First-principles data

C6H3Cl2NO2 [P21/m] was studied in SOGGA (remark: doubtful), where its hole effective mass m_h* harmonically averaged over directions equals 4.947 m₀.

Ag3CuY4Te8 [P-4] (on the lattice of Ag3CuIn4Te8) was studied in WC, where its hole effective mass m_h* harmonically averaged over directions equals 1.590 m₀.

orthorhombic Sc₂Se₂Te [Immm] (+1% biaxial strain in the (001) plane) was studied in mBJ (remark: doubtful), where its hole effective mass m_h* harmonically averaged over directions equals 0.301 m₀.

pyrochlore Sc2Si2O7 [Fd-3m] (+6.75% shear strain between [001] and [110]) was studied in SCAN (remark: doubtful), where its hole effective mass m_h* harmonically averaged over directions equals 1.408 m₀.